The reaction O-H* + Ti(OiPr)4 → O-Ti(OiPr)3* + iPrOH (first ligand exchange) on hydroxylated In<sub>2</sub>O<sub>3</sub> (bixbyite) (111), 3.4 bridging OH/nm^2 (1.78 nm² slab cell) was studied in RPBE//r²SCAN+rVV10 (remark: r2SCAN+rVV10 missed its lab check on barriers), where its activation barrier (from the adsorbed state) equals 0.30 eV, its transition-state energy (relative to the separated reactants) equals 1.11 eV, its reverse barrier (from the adsorbed products) equals 0.82 eV and its overall barrier (largest rise from any state to a later one, desorption included) equals 1.11 eV.

A Cl atom (bonded to Cl, and to Ir of the surface) of intact adsorbed Cl2 on (2×2) phase of fcc-site O on Ir(111) at 1/4 ML coverage (θ = 0.98 nm⁻²) was studied in r²SCAN+rVV10 (remark: at best metastable, as a reacted form is lower), where its bond length Cl-Cl equals 2.24 Å, its bond length Cl-Ir (to the surface) equals 2.29 Å and its height above the adsorbate-free surface's top heavy atom equals 1.0 Å.

The point defect Mg<sub>i</sub> in Si-I (N↑ − N↓ equivalent to 1 μB at q = +1 and 0 μB at q = 0) was studied in HSE06 hybrid DFT (remark: depends on the cell's size; such values missed their lab check), where its relaxation energy (charge +1, from the geometry of charge 0) equals 0.00 eV, its Huang Rhys factor (charge +1, from the geometry of charge 0) equals 0.10, its effective phonon energy (charge +1, along the +1/0 configuration coordinate) equals 33 meV, its relaxation energy (charge 0, from the geometry of charge +1) equals 0.00 eV, its Huang Rhys factor (charge 0, from the geometry of charge +1) equals 0.10 and its effective phonon energy (charge 0, along the +1/0 configuration coordinate) equals 32 meV.

the gas-phase reaction between VOCl<sub>3</sub> and atomic H yielding VOCl<sub>2</sub> and HCl by abstraction was studied in ωB97X-D3(BJ), where its V-Cl distance (reacting bond in the first reactant) equals 2.12 Å, its V-Cl Mayer bond order (reacting bond in the first reactant) equals 1.12 and its Hirshfeld charge on the V in the first reactant equals 0.45 e.

Al(CH3CH(CH2)CH3)2(dmap) adsorbed on Al/Ni-terminated NiAl(110) (dmap: 1-dimethylamino-2-propoxide) was studied in detailed balance with unit sticking on optB88-vdW//rev-vdW-DF2 (remark: the same calculation in rev-vdW-DF2 missed its lab check on binding energies), where its log10 of the desorption rate constant in s⁻¹ (200 °C) equals -1.8, its log10 of the desorption rate constant in s⁻¹ (300 °C) equals 1.8 and its log10 of the desorption rate constant in s⁻¹ (400 °C) equals 4.4.

Within r²SCAN+rVV10, MoOCl4 adsorbed on a full inhibitor layer of pyridine (bound by pyridine → C5H4N* + ½ H2; 4.6 per nm²) on clean Mo(110) surface (lateral cell area: 1.54 nm²) (remark: the adsorbed precursor is ionized, so this holds only at about one per cell) is found to have a shortest distance from the molecule's Mo to an inhibitor's H of 3.03 Å, a height of the precursor's Mo above the undisturbed layer's top heavy atom of 1.8 Å and a net Bader charge of the adsorbed molecule of -0.91 e.

XeF2 adsorbed on bare AlN(10-10) (coverage 1.08 per nm², reacted: split into Xe (on Al) and 2 × F (on Al), 2 Xe-F bonds opened) was studied in r²SCAN+rVV10, where its nonlocal dispersion term of the adsorption energy equals -0.21 eV.

MoO2Cl2 adsorbed on 4H-SiC(0001), with one H on each top Si atom (0.98 nm² cell, gas at 10 Pa) was studied in transition-state theory on HSE06-D3(BJ)//r²SCAN+rVV10 (remark: not checked against measurements; on the hexagonally stacked one of this polytype's two terraces), where its log10 of the equilibrium fractional coverage by the intact molecule, ignoring reactions (250 °C) equals -8.3.

gas-phase elimination of atomic oxygen from As(O)H<sub>2</sub>⁺ yielding AsH<sub>2</sub>⁺ was studied in ωB97M-V//ωB97X-D3(BJ) (remark: not checked against measurements), where its dissociation energy at 0 K equals 3.43 eV.

CrB-type ZrSi ((101) single crystal, in-plane transport perpendicular to [10-1], fully diffuse surface scattering (p = 0)) was studied in r²SCAN + a Boltzmann size-effect model (remark: not checked against measurements; its bulk resistivity comes from a calculation that missed its lab check), where its square-wire resistivity at 295 K (5 nm wide) equals 46.0 μΩ cm, its square-wire resistivity at 295 K (10 nm wide) equals 30.5 μΩ cm and its square-wire resistivity at 295 K (20 nm wide) equals 22.3 μΩ cm.

a freestanding ZrO<sub>2</sub> membrane with (110) faces and 8 cation layers, derived from the monoclinic P21/c polymorph (after adsorption of 5 H<sub>2</sub>O per 39 Å² on each of the two surfaces) was studied in LDA on r²SCAN+rVV10 geometries (remark: the same calculation in r2SCAN+rVV10 missed its lab check), where its surface energy (mean of both faces, relative to the crystal and free H2O at 0 K) equals -1.48 J/m2 and its energy change from the bare film (per H2O taken up, negative if favorable) equals -1.462 eV.

Within optB86b-vdW on r²SCAN geometries, Co migration by the vacancy mechanism in RuTi [Pm-3m] (on Ru's site, paired with a vacancy of Ru) is found to have a magnetic moment of Co (at the transition state) of 0.0 μB.

Within rev-vdW-DF2, In-site Ag in free-standing InSe single layer (remark: not checked against measurements) is found to have a formation energy when neutral (from fcc Ag and solid In) of 1.71 eV.

P on Si's site next to a vacancy of N in beta-Si3N4 [P63/m] (charge +1, spin 1/2, on the N site with 3 Si at a mean 1.74 Å, about C1 symmetry, nucleus: P with 3 N at 1.68 Å, part of the defect and with the most spin) was studied in HSE06 hybrid DFT (remark: this charge is never the stable one; the isotropic part lacks core polarization), where its isotropic ³¹P hyperfine coupling a equals 1671 MHz and its axial ³¹P hyperfine coupling b (A∥ = a + 2b) equals 113 MHz.

Within r²SCAN-D4//ωB97M-V, the gas-phase reaction TaEt5 → TaHEt4 + C2H4 (remark: not checked against measurements; the saddle lies below the separated products) is found to have an activation enthalpy at 298 K (one step) of 98.9 kJ/mol.

gaseous CuCl (name: copper monochloride) was studied in binary-encounter-Bethe (BEB) theory on Hartree-Fock orbitals with an ωB97M-V threshold (remark: not checked against measurements; Hartree-Fock's electronic state may differ from DFT's), where its total electron-impact ionization cross section at 100 eV equals 6.70 Å², its total electron-impact ionization cross section at 200 eV equals 5.76 Å², its total electron-impact ionization cross section at 500 eV equals 3.77 Å² and its total electron-impact ionization cross section at 1000 eV equals 2.43 Å².

Within ωB97M-V/SMD//B3LYP-D4, the aqueous cleavage of the Si-O bond of Si(CH2Cl)(OH)2-OSiH3 (a cluster model of a low-k film or a silane's monolayer) by H3PO4 (3 extra explicit H2O, [etchant] = 1 M, associative pathway) (remark: this method missed its lab check) is found to have a Gibbs energy barrier at 25 °C (largest rise from the reactants or any minimum reached first) of 82.0 kJ/mol, a log10 of the Eyring rate per bond in s⁻¹ (25 °C, 1 mol/L of etchant) of -1.6 and a log10 of the second-order Eyring rate constant per bond in L mol⁻¹ s⁻¹ (25 °C, dilute limit) of -1.6.

Sc-doped wurtzite GaN with Sc on 33.3% of cation sites ((0001)-oriented film at -2% biaxial strain, single Ga<sub>32</sub>Sc<sub>16</sub>N<sub>48</sub> special quasirandom structure) was studied in r²SCAN+rVV10 (remark: not checked against measurements), where its electromechanical coupling kt² equals 3.8 %.

the tetragonal P42/nmc phase of Hf<sub>0.5</sub>Zr<sub>0.5</sub>O<sub>2</sub> with La (6.25% of cation sites) and Al (6.25% of cation sites), charge-balanced by vacancies on 3.12% of the O sublattice (stress-free, Hf<sub>14</sub>Zr<sub>14</sub>La<sub>2</sub>Al<sub>2</sub>O<sub>62</sub> SQS supercell, one configuration) was studied in r2SCAN meta-GGA (remark: not checked against measurements; the tetragonal cell is distorted, and is tetragonal only on average), where its mean optical permittivity equals 4.73.

NH<sub>3</sub> adsorbed on the hydroxylated anatase TiO<sub>2</sub> (001) surface (4.7 terminal OH nm⁻²) (0.78 intact molecules per nm²) was studied in rev-vdW-DF2//r²SCAN+rVV10 (remark: not checked against measurements; the real surface's reconstruction is left out; at best metastable, as a reacted form is lower in r2SCAN+rVV10), where its adsorption energy (negative if bound) equals -0.74 eV.

Within DFT-LDA, layered hexagonal phase of GaN with an yttrium cation fraction of 33.3%, constrained to stay flat (Ga<sub>32</sub>Y<sub>16</sub>N<sub>48</sub> SQS supercell, one configuration, coherent with wurtzite (0001) at -1% biaxial strain) (remark: not checked against measurements) is found to have an energy relative to the wurtzite film of 365.7 meV per formula unit.

The reaction Ru(EtCp)2 → C14H17Ru* + H* (by C-H scission, on the surface's metal atoms; Ru(EtCp)2 = bis(ethylcyclopentadienyl)ruthenium) at a full inhibitor layer of 1,3-dimethylimidazol-2-ylidene (bound by IMe → C5H7N2* + ½ H2; 3.4 per nm²) on clean TiN(100) (cell footprint 1.78 nm², gas pressure set to 10 Pa) was studied in transition-state theory on rev-vdW-DF2//r²SCAN+rVV10 (remark: not checked against measurements; assumes that the H is carried off; its electronic state is in doubt; other bonds change too; with estimated vibrations), where its log10 of the net rate per site in s⁻¹, ignoring competing reactions (150 °C) equals -16.1, its log10 of the net rate per site in s⁻¹, ignoring competing reactions (250 °C) equals -13.2 and its log10 of the net rate per site in s⁻¹, ignoring competing reactions (350 °C) equals -11.2.

polar orthorhombic (Pca21) ZrO2 with Ce on 12.5% of the cation sites, with the dopants filling adjacent cation planes in turn, normal to the polar phase's c axis (stress-free, Zr28Ce4O64 cell, single domain, axis 1 the long one and 3 along the polarization as counted from fluorite) was studied in r²SCAN+rVV10 (remark: not checked against measurements), where its piezoelectric constant d33 equals -3.2 pm/V, its piezoelectric constant d31 equals -1.5 pm/V, its piezoelectric constant d32 equals -3.9 pm/V, its piezoelectric constant d15 equals -1.8 pm/V, its piezoelectric constant d24 equals 8.6 pm/V and its piezoelectric constant d33,f of a clamped film (along c) equals -5.05 pm/V.

Within RPBE on rescaled rev-vdW-DF2 geometries, the Al_W defect 5.1 Å beneath the Si-terminated surface of tetragonal WSi<sub>2</sub>(112) (remark: the same calculation in rev-vdW-DF2 missed its lab check on pure metals) is found to have a substitution energy (Al taken from solid Al, W returned to solid W) of 2.17 eV.